{"compound": "amorphous SiO2 with 4.1 OH per nm²", "system": "reaction [C4H12NSi]* + Mo(PhEt)2 → [C4H12NSi]Mo(PhEt)* + PhEt (Mo(PhEt)2 = bis(ethylbenzene)molybdenum) at a full inhibitor layer of bis(dimethylamino)dimethylsilane (bound by SiMe2(NMe2)2 + H* → SiC4H12N* + C2H7N; 2.1 per nm²), 1.45 nm² cell, gas at 10 Pa", "method": "transition-state theory on rev-vdW-DF2//r2SCAN+rVV10", "remark": "not checked against measurements; from a constrained structure, not a true saddle; one patch of a glass that a learned potential made; the slab has a lower form; with estimated vibrations", "Arrhenius activation energy of the surface reaction starting from the adsorbed state at 250 °C [eV]": 2.00, "decadic logarithm of the rate coefficient in s⁻¹ for reaction out of the adsorbed state at 250 °C": -6.5, "decadic logarithm of the reaction probability per incident molecule at 250 °C": -20.6}
{"compound": "amorphous MoO3 with 4.1 OH per nm² (a model of molybdenum's native oxide)", "system": "reaction O-H* + MoO2Br2 → O-MoO2Br* + HBr, 1.46 nm² cell, gas at 10 Pa", "method": "transition-state theory on HSE06-D3(BJ)//r2SCAN+rVV10", "remark": "r2SCAN+rVV10 missed its lab check on sticking probabilities; an upper limit; from a constrained structure, not a true saddle; one patch of a glass that a learned potential made; with estimated vibrations", "Arrhenius activation energy of the surface reaction starting from the adsorbed state at 250 °C [eV]": 1.01, "decadic logarithm of the rate coefficient in s⁻¹ for reaction out of the adsorbed state at 250 °C": 3.0, "decadic logarithm of the reaction probability per incident molecule at 250 °C": -7.7}
{"compound": "bare Ru(0001) surface", "system": "reaction Ru(chd)(CO)3 → C9H7O3Ru* + H* (by C-H scission; Ru(chd)(CO)3 = tricarbonyl(1,3-cyclohexadiene)ruthenium) at a full inhibitor layer of bis(dimethylamino)dimethylsilane (bound by SiMe2(NMe2)2 → SiC6H17N2* + ½ H2; 1.9 per nm²), 1.57 nm² cell, gas at 10 Pa", "method": "transition-state theory on optB88-vdW//r2SCAN+rVV10", "remark": "not checked against measurements; an unconfirmed saddle; the inhibitors move aside, over an unknown barrier; with estimated vibrations", "Arrhenius activation energy of the surface reaction starting from the adsorbed state at 250 °C [eV]": 1.10, "decadic logarithm of the rate coefficient in s⁻¹ for reaction out of the adsorbed state at 250 °C": -0.4, "decadic logarithm of the reaction probability per incident molecule at 250 °C": -12.6}
{"compound": "amorphous Si2N2O functionalized with NH2 at 1.7/nm², OH at 3.4/nm² and NH at 3.4/nm²", "system": "reaction O-H* + Ru(tmm)(CO)3 → O-Ru(CO)3(tmm·H)* (Ru(tmm)(CO)3 = tricarbonyl(trimethylenemethane)ruthenium), 1.18 nm² cell, gas at 10 Pa", "method": "transition-state theory on r2SCAN+rVV10", "remark": "this method missed its lab check on sticking probabilities; its edge-sharing tetrahedra may be unusually reactive; one patch of a glass that a learned potential made; the slab has a lower form", "Arrhenius activation energy of the surface reaction starting from the adsorbed state at 250 °C [eV]": 0.99, "base-10 logarithm of the Arrhenius A factor for reaction from the adsorbed precursor state in s⁻¹ at 250 °C": 12.5, "decadic logarithm of the rate coefficient in s⁻¹ for reaction out of the adsorbed state at 250 °C": 3.0, "log10(k_−1/s⁻¹) for the reverse step at 250 °C": 5.3, "log10 of the site-normalised forward rate (s⁻¹) at 250 °C, reverse step neglected": -4.1}
{"compound": "a-Si3N4 surface bearing 4.3 NH2 groups and 4.3 NH groups per nm²", "system": "reaction Ru(dmbd)(CO)3 → Ru(dmbd)(CO)2* + CO (Ru(dmbd)(CO)3 = tricarbonyl(2,3-dimethylbutadiene)ruthenium), 1.16 nm² cell, gas at 10 Pa", "method": "transition-state theory on r2SCAN+rVV10", "remark": "this method missed its lab check on sticking probabilities; its edge-sharing tetrahedra may be unusually reactive; one patch of a glass that a learned potential made; the slab has a lower form", "Arrhenius activation energy of the surface reaction starting from the adsorbed state at 250 °C [eV]": 1.75, "base-10 logarithm of the Arrhenius A factor for reaction from the adsorbed precursor state in s⁻¹ at 250 °C": 13.6, "decadic logarithm of the rate coefficient in s⁻¹ for reaction out of the adsorbed state at 250 °C": -3.2, "log10(k_−1/s⁻¹) for the reverse step at 250 °C": 4.1, "decadic logarithm of the reaction probability per incident molecule at 250 °C": -14.6}
{"compound": "a-Al2O3 with a surface OH coverage of 7.2 per nm²", "system": "reaction OH* + EtOH → OEt* + H2O (EtOH = ethanol), 1.11 nm² cell, gas at 10 Pa", "method": "transition-state theory on HSE06-D3(BJ)//r2SCAN+rVV10", "remark": "r2SCAN+rVV10 missed its lab check on sticking probabilities; one patch of a glass that a learned potential made; the slab has a lower form", "Arrhenius activation energy of the surface reaction starting from the adsorbed state at 250 °C [eV]": 0.83, "decadic logarithm of the rate coefficient in s⁻¹ for reaction out of the adsorbed state at 250 °C": 4.7, "log10(k_−1/s⁻¹) for the reverse step at 250 °C": 10.0, "decadic logarithm of the reaction probability per incident molecule at 250 °C": -3.2}
{"compound": "amorphous WO3 slab with a surface OH density of 4.1 per nm², modeling the native oxide on tungsten", "system": "reaction O-H* + MoOF4 → O-MoOF3* + HF, 1.46 nm² cell, gas at 10 Pa", "method": "transition-state theory on HSE06-D3(BJ)//r2SCAN+rVV10", "remark": "r2SCAN+rVV10 missed its lab check on sticking probabilities; an unconfirmed saddle; one patch of a glass that a learned potential made; with estimated vibrations", "Arrhenius activation energy of the surface reaction starting from the adsorbed state at 250 °C [eV]": 0.44, "decadic logarithm of the rate coefficient in s⁻¹ for reaction out of the adsorbed state at 250 °C": 8.9, "log10(k_−1/s⁻¹) for the reverse step at 250 °C": 12.8, "decadic logarithm of the reaction probability per incident molecule at 250 °C": -0.3}
{"compound": "H/Si(100)-(2×1) at one H per dimer atom", "system": "reaction PH3 → PH2* + H* (opening one of the surface's Si-Si bonds), 1.18 nm² cell, gas at 10 Pa", "method": "transition-state theory on ωB97M-V//r2SCAN+rVV10", "remark": "r2SCAN+rVV10 missed its lab check on sticking probabilities", "Arrhenius activation energy of the surface reaction starting from the adsorbed state at 250 °C [eV]": 1.78, "decadic logarithm of the rate coefficient in s⁻¹ for reaction out of the adsorbed state at 250 °C": -5.8, "log10(k_−1/s⁻¹) for the reverse step at 250 °C": -5.9, "log10 of the site-normalised forward rate (s⁻¹) at 250 °C, reverse step neglected": -13.9}
{"compound": "TiN(111), with a full layer of O in the places of the next N, and H on one O in three", "system": "reaction O-H* + Ru(tmm)(CO)3 → O-Ru(CO)3(tmm·H)* (Ru(tmm)(CO)3 = tricarbonyl(trimethylenemethane)ruthenium) at a full inhibitor layer of trimethoxy(propyl)silane (bound by Si(nPr)(OMe)3 + H* → SiC5H13O2* + CH4O; 1.8 per nm²), less one molecule per cell,, 1.62 nm² cell, gas at 10 Pa", "method": "transition-state theory on optB88-vdW//r2SCAN+rVV10", "remark": "not checked against measurements; from a constrained structure, not a true saddle; with estimated vibrations", "Arrhenius activation energy of the surface reaction starting from the adsorbed state at 250 °C [eV]": 0.29, "decadic logarithm of the rate coefficient in s⁻¹ for reaction out of the adsorbed state at 250 °C": 10.5, "log10(k_−1/s⁻¹) for the reverse step at 250 °C": 11.3, "log10 of the site-normalised forward rate (s⁻¹) at 250 °C, reverse step neglected": 4.2}
{"compound": "a-HfO2 with a surface OH coverage of 6.7 per nm²", "system": "reaction [C2H5O]* + Hf(OtBu)4 → OtBu* + [C2H5O]Hf(OtBu)3 (Hf(OtBu)4 = tetrakis(tert-butoxo)hafnium) at a full inhibitor layer of ethanol (bound by EtOH + OH* → C2H5O* + H2O; 5.9 per nm²), 1.19 nm² cell, gas at 10 Pa", "method": "transition-state theory on HSE06-D3(BJ)//r2SCAN+rVV10", "remark": "not checked against measurements; crowded by its periodic images; from a constrained structure, not a true saddle; one patch of a glass that a learned potential made; the constraint may raise the top; with estimated vibrations", "Arrhenius activation energy of the surface reaction starting from the adsorbed state at 250 °C [eV]": 3.11, "decadic logarithm of the rate coefficient in s⁻¹ for reaction out of the adsorbed state at 250 °C": -21.2}
{"compound": "AlN(0001) with 3/4 ML NH2 and 1/4 ML NH3 on the top-layer Al atoms", "system": "reaction Ru(PhEt)(Et-chd) → Ru(PhEt)* + Et-chd (Ru(PhEt)(Et-chd) = (1-ethyl-1,4-cyclohexadiene)(ethylbenzene)ruthenium), 1.00 nm² cell, gas at 10 Pa", "method": "transition-state theory on HSE06-D3(BJ)//r2SCAN+rVV10", "remark": "r2SCAN+rVV10 missed its lab check on sticking probabilities; a lower path may exist; an upper limit; crowded by its periodic images; from a constrained structure, not a true saddle; the polar slab has an unscreened field; with estimated vibrations", "Arrhenius activation energy of the surface reaction starting from the adsorbed state at 250 °C [eV]": 2.14, "decadic logarithm of the rate coefficient in s⁻¹ for reaction out of the adsorbed state at 250 °C": -10.1}
{"compound": "clean Si0.5Ge0.5(100)-p(2×2) with buckled dimers", "system": "reaction SiCl4 → SiCl3* + Cl*, 1.22 nm² cell, gas at 10 Pa", "method": "transition-state theory on optB88-vdW//r2SCAN+rVV10", "remark": "r2SCAN+rVV10 missed its lab check on sticking probabilities; a lower path may exist; one random arrangement of the alloy; the saddle covers only part of the step; with estimated vibrations", "Arrhenius activation energy of the surface reaction starting from the adsorbed state at 250 °C [eV]": 0.47, "decadic logarithm of the rate coefficient in s⁻¹ for reaction out of the adsorbed state at 250 °C": 8.2, "log10(k_−1/s⁻¹) for the reverse step at 250 °C": -4.6, "decadic logarithm of the reaction probability per incident molecule at 250 °C": -3.1}
{"compound": "hydroxylated monoclinic ZrO2(-111) facet bearing 4.5 bridging OH groups per square nanometer", "system": "reaction O-H* + Ru(EtCp)2 → O-Ru(EtCp)* + EtCpH (Ru(EtCp)2 = bis(ethylcyclopentadienyl)ruthenium) at a full inhibitor layer of butanethiol (bound by BuSH + OH* → C4H9S* + H2O; 3.0 per nm²), less one molecule per cell,, 1.33 nm² cell, gas at 10 Pa", "method": "transition-state theory on rev-vdW-DF2//r2SCAN+rVV10", "remark": "not checked against measurements; from a constrained structure, not a true saddle; with estimated vibrations", "Arrhenius activation energy of the surface reaction starting from the adsorbed state at 250 °C [eV]": 2.47, "decadic logarithm of the rate coefficient in s⁻¹ for reaction out of the adsorbed state at 250 °C": -11.4, "decadic logarithm of the reaction probability per incident molecule at 250 °C": -21.4}
{"compound": "bare Cu(111) surface", "system": "reaction HfCl4 → HfCl3* + Cl* at a full inhibitor layer of butyl(dimethylamino)dimethylsilane (bound by SiMe2(nBu)(NMe2) → SiC8H20N* + ½ H2; 1.3 per nm²), less one molecule per cell,, 1.48 nm² cell, gas at 10 Pa", "method": "transition-state theory on rev-vdW-DF2//r2SCAN+rVV10", "remark": "not checked against measurements; with estimated vibrations", "Arrhenius activation energy of the surface reaction starting from the adsorbed state at 250 °C [eV]": 0.15, "decadic logarithm of the rate coefficient in s⁻¹ for reaction out of the adsorbed state at 250 °C": 11.6, "log10(k_−1/s⁻¹) for the reverse step at 250 °C": 11.7, "log10 of the site-normalised forward rate (s⁻¹) at 250 °C, reverse step neglected": 4.1}
{"compound": "bare Mo(110)", "system": "reaction SiH2(NEt2)2 → SiH(NEt2)2* + H* (SiH2(NEt2)2 = bis(diethylamino)silane) at a full inhibitor layer of aniline (bound by aniline → C6H6N* + ½ H2; 2.6 per nm²), less one molecule per cell,, 1.54 nm² cell, gas at 10 Pa", "method": "transition-state theory on r2SCAN+rVV10", "remark": "not checked against measurements; with estimated vibrations", "Arrhenius activation energy of the surface reaction starting from the adsorbed state at 250 °C [eV]": 0.23, "base-10 logarithm of the Arrhenius A factor for reaction from the adsorbed precursor state in s⁻¹ at 250 °C": 13.1, "decadic logarithm of the rate coefficient in s⁻¹ for reaction out of the adsorbed state at 250 °C": 10.8, "log10(k_−1/s⁻¹) for the reverse step at 250 °C": 10.4, "decadic logarithm of the reaction probability per incident molecule at 250 °C": 0.0}
{"compound": "a-TiO2 with a surface OH coverage of 4.1 per nm²", "system": "reaction O-H* + SiMe3(NMe2) → O-SiMe3* + HNMe2 (SiMe3(NMe2) = (dimethylamino)trimethylsilane), 1.46 nm² cell, gas at 10 Pa", "method": "transition-state theory on optB88-vdW//r2SCAN+rVV10", "remark": "r2SCAN+rVV10 missed its lab check on sticking probabilities; one patch of a glass that a learned potential made", "Arrhenius activation energy of the surface reaction starting from the adsorbed state at 250 °C [eV]": 0.30, "decadic logarithm of the rate coefficient in s⁻¹ for reaction out of the adsorbed state at 250 °C": 9.8, "log10(k_−1/s⁻¹) for the reverse step at 250 °C": 3.2, "decadic logarithm of the reaction probability per incident molecule at 250 °C": 0.0}